## LiAgF2 (I-42d)
DFT (LDA) results
remark: doubtful: it includes the strain energy of another functional's geometry
formation energy per atom: -1.98 eV/atom

## SnSi3 (P-4m2)
DFT-PBEsol results
a: 4.027 angstrom
length of lattice vector c: 5.732 angstrom

## ZnCd3Te4 (P-43m), neutral interstitial lithium (Li_i), 32-atom cell, chemical potentials of the pure elements
r2SCAN+SOC results
remark: doubtful: it includes the strain energy of another functional's geometry
energy of formation: 0.50 eV

## TiSSe (P63mc), two-dimensional structure, 1L
DFT-PBE results
electron affinity χ: 5.69 eV

## HfZr3O8 (Amm2), neutral oxygen-site vacancy (V_O) (site 1 of 6), 24-atom cell, chemical potentials of the pure elements
DFT-PBE results
remark: doubtful: it includes the strain energy of another functional's geometry
energy of formation: 5.83 eV

## AlN, neutral nitrogen-site vacancy (V_N) in a sheet, 32-atom host supercell
optB88-vdW results
M_tot per cell: 1 μB
maximum spin magnetic moment on a single atom: 0.214 μB

## Na3LiF4 (Pm-3m)
SevenNet-0+D3(BJ) (machine-learned potential) results
mixing enthalpy with respect to Fm-3m LiF and Fm-3m NaF: 42.18 meV atom⁻¹

## GeSi3 (P3m1), (11-20) surface, 5.8 Å film, hydrogen-capped
DFT-PBE results
calculated VBM–CBM gap: 2.30 eV